compound	symmetry	case	method	remark	result
Ta3W2Mo	Cmmm	(010) surface plane, 13.6 Å slab	HSE06	-	DOS within ~0.2 eV of E_F 0.657 states/eV per atom
LaZnNiGe2	I-4m2	-	PBEsol	-	DOS within ~0.2 eV of E_F 0.289 states/eV per atom; G_Hill 48.60 GPa; modulus of elasticity (Hill average) 126.5 GPa; elastic stiffness coefficient c11 186.1 GPa; elastic stiffness coefficient c12 56.61 GPa; elastic stiffness coefficient c13 75.06 GPa
Sc2N	P63mc	-	HSE06	-	DOS within ~0.2 eV of E_F 0.546 states/eV per atom
YScAgZn	F-43m	(110) surface plane, 7.3 Å slab	r²SCAN	-	DOS within ~0.2 eV of E_F 0.965 states/eV per atom
SrHfP2	R3m	-	r²SCAN	-	DOS within ~0.2 eV of E_F 0.116 states/eV per atom
IrNiSn4	P4/mmm	-	BEEF-vdW	-	DOS within ~0.2 eV of E_F 0.346 states/eV per atom
elemental iron	R-3m	(0001) surface plane, 19.3 Å slab	BEEF-vdW	-	DOS within ~0.2 eV of E_F 1.503 states/eV per atom
MgZrRh	Pnma	(010) surface, 9.4 Å film	HSE06	-	DOS within ~0.2 eV of E_F 0.415 states/eV per atom
Al5Se8	-	(001) surface slab, approximately 10 Å thick, with Te on the outermost Se sites	r²SCAN	doubtful	DOS within ~0.2 eV of E_F 0.230 states/eV per atom
Rh2Co3	I4/mmm	(101) surface plane, 7.7 Å slab	PBEsol	-	DOS within ~0.2 eV of E_F 1.534 states/eV per atom; spin polarization P close to the Fermi level -25.36 %; largest atomic spin magnetic moment 1.921 Bohr magnetons
V5Ni	Cmmm	(010) surface plane, 18.1 Å slab	r²SCAN	-	DOS within ~0.2 eV of E_F 1.278 states/eV per atom
Hf2TaNbGe2	Immm	(001) surface plane, 14.7 Å slab	rev-vdW-DF2	-	DOS within ~0.2 eV of E_F 0.566 states/eV per atom
IrGe	Pnma	(110) surface, 7.5 Å film	HSE03	-	DOS within ~0.2 eV of E_F 0.406 states/eV per atom
ZrCu2In	Fm-3m	(110) surface, 9.0 Å film	SG4	-	DOS within ~0.2 eV of E_F 0.507 states/eV per atom
CrRh2Te4	C2/m	(001) surface plane, 5.9 Å slab	PBEsol	-	DOS within ~0.2 eV of E_F 0.726 states/eV per atom; spin polarization P close to the Fermi level -3.00 %; largest atomic spin magnetic moment 2.361 Bohr magnetons
NiCuAl2	R3m	(11-20) surface plane, 6.8 Å slab	SOGGA	-	DOS within ~0.2 eV of E_F 0.684 states/eV per atom
LaYInGa	-	(110) surface slab, approximately 8 Å thick, with Pb on the outermost In sites	rev-vdW-DF2	-	DOS within ~0.2 eV of E_F 0.891 states/eV per atom
Sn6AsTe3S2	C2/m	(010) surface, 19.1 Å film	HSE06	-	DOS within ~0.2 eV of E_F 0.271 states/eV per atom
BaPd2Ge	P63/mmc	(11-20) surface plane, 8.8 Å slab	vdW-DF3-opt1	doubtful	DOS within ~0.2 eV of E_F 0.834 states/eV per atom
FePt2	I4/mmm	(001) surface plane, 11.3 Å slab	PBEsol+SOC	-	DOS within ~0.2 eV of E_F 0.862 states/eV per atom; largest atomic spin magnetic moment 2.926 Bohr magnetons; maximum on-site orbital magnetic moment (absolute value) 0.064 Bohr magnetons
TiTaGe	I4/mmm	(001) surface plane, 14.1 Å slab	LDA	-	DOS within ~0.2 eV of E_F 0.738 states/eV per atom
Sc2Pd2Ag	P4/mbm	-	PBEsol	doubtful	DOS within ~0.2 eV of E_F 0.850 states/eV per atom
Ru5Pt	P-6m2	(11-20) surface plane, 5.4 Å slab	HSE06	-	DOS within ~0.2 eV of E_F 0.801 states/eV per atom
BaPd5Ga2	Immm	(010) surface, 10.6 Å film	r²SCAN	doubtful	DOS within ~0.2 eV of E_F 0.334 states/eV per atom